Simulation summary

Calculations on H-terminated Ge(111) (one H per top Ge atom) with 7.2 H per nm² replaced by Br (A = 1.25 nm² per surface cell) with r2SCAN+rVV10 (remark: from a provisional projection) yield a baseline mean ICOHP per surviving Ge–Ge back bond, prior to modification, surface Ge that goes on to bond 1 added Br of -5.29 eV and a mean ICOHP of remaining germanium–germanium back bonds after the modification at surface Ge attached to 1 added Br of -5.26 eV.